Task: estimate the r²SCAN result for hexagonal Zr₆FeAl₂ (P6̄2m) (remark: the crystal is unstable).
Answer: −ΔE_rxn for H₂ uptake 2.15 eV per molecule

Q: What does r²SCAN give for Zr5ZnSb3 (P63/mcm)?
A: The −ΔE_rxn for H₂ uptake is 0.72 eV per molecule and the H₂ mass uptake (step 1) is 0.43 %.

Task: estimate the r²SCAN result for Zr5CuSn3 (P63/mcm).
Answer: −ΔE_rxn for H₂ uptake 1.34 eV per molecule and H₂ mass uptake (step 1) 0.13 %